a-Ga-Zn-O (cation ratio Ga:Zn = 1:1), Ga atom (neighbours O at 1.81, 1.81, 1.83 and 1.88 Å; nearest metal Zn at 2.93 Å; 2.37 Å from the defect) at interstitial H (charge +1; as a hydroxyl; nearest metals Ga at 2.4 Å, Ga at 2.5 Å, Ga at 2.5 Å, Zn at 2.6 Å and Zn at 2.7 Å); LAK on r2SCAN geometries (remark: such values missed their lab check; a learned potential made the glass); C_Q(⁷¹Ga) 15.5 MHz; ηQ 0.75
5-atom Mo cluster on bare C54-TiSi2(001), unreacted with the surface; r2SCAN+rVV10 (remark: this method missed its lab check; rests on an intact structure that is metastable against reacting with the surface; the thin slab distorts; the surface is metastable, as it has a lower form); energy of the heaped or upright form less the flat-lying form -0.14 eV
wurtzite GaN with Be on 8.33% of the cation sites and Ge on 8.33% of the cation sites, stress-free, one quasi-random Ga40Be4Ge4N48 cell; r2SCAN+rVV10; mean Z*⊥(N), perpendicular to c -2.60 e; mean Born dynamical charge of N along [0001] or [001] (c axis) -2.73 e
Ir65C35 as a non-crystalline solid, melt-quenched; LDA on PBEsol geometries (remark: some light atoms bonded to each other; a learned potential made the glass); electronic density of states at the Fermi energy 0.58 states/(eV atom)
melt-quenched amorphous InGaZnO4 (quench rate 270 K/ps), O atom (bonded to 1 In, 1 Ga and 1 Zn; 2.68 Å from the defect) at an O vacancy holding two H (charge 0; as two H on metals; the missing O was bonded to 2 Ga and 1 Zn; nearest metals Zn at 1.8 Å, Ga at 2.0 Å, Ga at 2.2 Å, In at 3.6 Å and Zn at 3.7 Å); r²SCAN (remark: such values missed their lab check; a learned potential made the glass; includes a lasting rearrangement of the glass); nuclear quadrupole coupling constant C_Q of ¹⁷O 4.80 MHz; ηQ 0.83
clean Si(001)-2×1 with a single As atom immediately beneath the site, reaction GeH4(g) → GeH3* + H* (dissociative adsorption) at the two atoms of one dimer (bare Si and bare Si), 2.36 nm² cell; transition-state theory on r2SCAN+rVV10 (remark: this method missed its lab check on barriers); log₁₀ of the rate of crossing the barrier from the gas, per free site, in s⁻¹, at p = 1 Torr and T = 400 °C 2.4; log₁₀ of the rate of crossing the barrier from the gas, per free site, in s⁻¹, at p = 1 Torr and T = 600 °C 2.6; log₁₀ of the rate of crossing the barrier from the gas, per free site, in s⁻¹, at p = 1 Torr and T = 800 °C 2.7; log₁₀ of the rate of crossing the barrier from the gas, per free site, in s⁻¹, at p = 1 Torr and T = 1000 °C 2.8; log10 of the rate coefficient in s⁻¹ for crossing the barrier out of the adsorbed state at 400 °C 9.4; log10 of the rate coefficient in s⁻¹ for crossing the barrier out of the adsorbed state at 600 °C 10.1
amorphous Ga-Zn oxide (Ga:Zn = 1:5), Zn atom (bonded to 3 O and 1 H; to 4 O without the defect; 1.75 Å from the defect) at an O vacancy holding two H (charge 0; as two H on metals; the missing O was bonded to 4 Zn; nearest metals Zn at 1.7 Å, Zn at 1.8 Å, Zn at 2.8 Å, Zn at 2.9 Å and Zn at 3.7 Å); LAK on r2SCAN geometries (remark: such values missed their lab check; a learned potential made the glass); ⁶⁷Zn NQCC (C_Q) 17.0 MHz
decomposition of adsorbed CH3NH to adsorbed CH2NH and adsorbed H on silicon-terminated TiSi(210) (indexed with b < c < a); harmonic transition-state theory on rev-vdW-DF2 (remark: this method missed its lab check on barriers); log10 k_fwd (s⁻¹) at 200 °C 4.4; log10 k_fwd (s⁻¹) at 300 °C 5.9; log10 k_fwd (s⁻¹) at 400 °C 6.9; log10 of the reverse rate constant in s⁻¹ at 300 °C, per site at unit coverages 8.3
gaseous AlHMe, name: hydrido(methyl)aluminium; CCSD(T)//ωB97X-D3(BJ); adiabatic ionization energy (AIE) 6.59 eV
H-covered diamond(111), neutral Sn atom on C's site, 0.88 nm² cell; r2SCAN+rVV10 (remark: includes a rearrangement of the surface; its k-points omit Γ, so the gap may be too wide); highest occupied level of the slab (with Sn in the top atomic layer, relative to vacuum) -3.27 eV; lowest unoccupied level of the slab (with Sn in the top atomic layer, relative to vacuum) -0.56 eV; highest occupied level of the slab (with Sn in the second atomic layer, relative to vacuum) -3.48 eV; lowest unoccupied level of the slab (with Sn in the second atomic layer, relative to vacuum) -0.55 eV
wz-Al0.75Sc0.25N with a cation-site Y concentration of 8.33%, (0001) film at -1% biaxial strain, one quasi-random Al32Sc12Y4N48 cell; PBEsol (remark: not checked against measurements); piezoelectrically stiffened longitudinal sound velocity along the c axis 8.52 km s⁻¹
bare monoclinic HfO2(001), etch step *OH + *OH → *O + H2O(g) (H2O forming from OH and a neighbouring OH; once the site has reacted with 2 HBr), 1.06 nm² cell; ωB97M-V//r2SCAN+rVV10 (remark: not checked against measurements; the initial surface may have a lower form; the surface is metastable, as it has a lower form); forward activation energy 1.50 eV; overall activation barrier including product desorption (maximum energy increase from any state to a subsequent one) 1.93 eV
complexation reaction [GaF3(H2O)3] + F⁻ ⇌ [GaF4(H2O)2]⁻ + H2O in aqueous solution; r2SCAN-D4/SMD//B3LYP-D4 with 12 explicit outer waters (remark: the same calculation in ωB97M-V/SMD missed its lab check; the method's mean absolute error on like measurements is 1.9 log units); log10 of the complex formation constant at 25 °C 1.2
Au, interstitial H, in the lowest form on its migration path; RPBE (remark: the same calculation in PBEsol missed its lab check); relaxation volume 5.1 Å^3
TS for the homogeneous vapor-phase exchange of ligands that converts Ti(CH3)Cl3 and AlH3 into TiHCl3 and AlH2(CH3), singlet path, step 1 of 2; ωB97X-D3(BJ); scissile Ti–C bond distance 2.07 Å; Ti-C Mayer bond order (bond broken by the reaction) 1.10; scissile Al–H bond distance 1.61 Å; Al-H Mayer bond order (bond broken by the reaction) 0.60; Ti-H bond distance (bond that forms during the reaction) 1.97 Å; Mayer bond order for the titanium–hydrogen bond established in the course of the reaction 0.33
In dangling bond (backed by two As and two O) near the interface of Al2O3 on In-terminated InAs(001), 1.0 Å into the InAs from interface 1, the upper cation-terminated (001) face of InAs against Al2O3, total charge 0, reaction: In• + H2 → In-H + H; HSE06 (remark: one path at one site in one model; the released atom ends up bonded, not free; may include a change elsewhere in the stack; a carrier stays in the bands, so the reacting atoms have another charge; not checked against measurements); activation barrier in the forward direction 1.81 eV; barrier height for the reverse reaction 0.82 eV; energy of reaction (final minus initial state) 0.99 eV
clean Al(111), Cl atom (in ClMoO2; bonded to Mo) of the adsorbed product of the step MoO2Cl2 → MoO2Cl* + Cl*, coverage 0.91 per nm²; r2SCAN ΔSCF on r2SCAN+rVV10 geometries (remark: not checked against measurements; not fully relaxed in its magnetic state; the product may have lower forms); Cl 2p3/2 core-level shift (CLS) from Cl bound to Mo in gas-phase MoO2Cl2 after conversion to the vacuum scale by adding the adsorbate-free surface's work function -4.42 eV; initial-state Cl 2p3/2 chemical shift referenced to Mo-bonded Cl in the free MoO2Cl2 molecule, after adding the surface's pre-adsorption work function -1.97 eV; Cl 2p3/2 core-level shift minus its initial-state part, both relative to Cl bonded to Mo in gas-phase MoO2Cl2 and with the adsorbate-free surface work function added -2.45 eV
Ga vacancy decorated with 2 H near the a-SiO2/a-InGaZnO4 heterointerface, 2.6 Å into the amorphous InGaZnO4 from interface 1; HISS (remark: one site in one model; the defect moves or rebonds away from this site; includes a wider rearrangement of the stack; an unsure charge correction; not checked against measurements); E_bind(2 H) referenced to free atoms, positive for binding, q = +3 for both initial and final states 9.33 eV; passivation energy gain relative to 2 free H atoms (positive = bound), for the Fermi level at EV in a-InGaZnO4 11.14 eV
zinc blende BP, W incorporated on the B sublattice; r²SCAN (remark: the spin is unsure); number of unpaired spins in charge state +1 2; number of unpaired spins in charge state 0 1; number of unpaired spins in charge state -1 0.0; local magnetic moment on the W atom in charge state +1, within its PAW sphere 1.48 μ_B; local magnetic moment on the W atom in charge state 0, within its PAW sphere 0.72 μ_B
polar orthorhombic (Pca21) HfO2 with Gd on 12.5% of the cation sites and Ta on 12.5% of the cation sites, stress-free, one quasi-random Hf24Gd4Ta4O64 cell, uniform polarization reversal with the polar and spacer layers swapping roles; r²SCAN (remark: the same calculation in r2SCAN+rVV10 missed its lab check; another path to the same state is lower; real films switch at far lower fields); intrinsic coercive field from the maximum slope of the switching path, forward 8.3 MV/cm; intrinsic coercive field from max. dE/dP along the path, backward switching 15.8 MV/cm
amorphous In-Zn oxide (In:Zn = 1:1), O atom (neighbours In at 2.09 Å (which has 5 O), In at 2.19 Å (6 O), In at 2.28 Å (6 O), In at 2.34 Å (5 O); 2.37 Å from the defect) at an O vacancy (charge +2; the missing O was bonded to 3 In and 1 Zn; nearest metals Zn at 2.1 Å, In at 2.2 Å, In at 2.5 Å, In at 2.7 Å and Zn at 3.4 Å); r²SCAN (remark: not checked against measurements; a learned potential made the glass; without the cell's charged background, about 0.2 eV higher per unit of positive charge; with the core hole its sign may differ); O 1s binding energy shift in the initial-state approximation, relative to the O mean in the pristine film 0.26 eV; initial-state contribution to the O 1s binding energy shift, referenced to the same atom with no defect present 0.70 eV
C (Fd-3m), interstitial F, charge +1, no free-carrier scattering, 1e20 defects/cm³; HSE06 (partly with r2SCAN force constants) + T-matrix and Boltzmann transport (remark: the same calculation in r2SCAN missed its lab check on dopants that give free carriers; from a small supercell, whose images affect the defect strongly; rough, as an atom is too loosely held to be harmonic); defect contribution to the mean phonon scattering rate at 4 THz 0.20 ns⁻¹; defect contribution to the mean phonon scattering rate at 6 THz 0.91 ns⁻¹; defect contribution to the mean phonon scattering rate at 8 THz 4.8 ns⁻¹; defect contribution to the mean phonon scattering rate at 12 THz 110 ns⁻¹; defect contribution to the mean phonon scattering rate at 16 THz 61 ns⁻¹; defect contribution to the mean phonon scattering rate at 24 THz 81 ns⁻¹
Al2O3, O knock-on, corundum structure, bonded to 4 Al, 190-atom cell at 0 K, kicked about 3° off the line of one of its bonds, towards that neighbour, 3° from pointing at a bonded neighbour, 120° from the c axis, on a line that passes 0.1 Å from the Al atom 1.9 Å ahead; r2SCAN molecular dynamics (remark: this method missed its lab check in oxides; from the kinematics of one head-on collision with a free atom); minimum incident Xe ion energy to transfer the threshold displacement energy (any surviving defect) 106 eV; threshold electron energy for any lasting knock-on damage 242 keV
dissociation of GaCl(OH)2 into Ga(OH)2 and Cl in the gas phase; B2GP-PLYP-D3(BJ)//ωB97X-D3(BJ) (remark: not checked against measurements); bond dissociation energy at 0 K 4.25 eV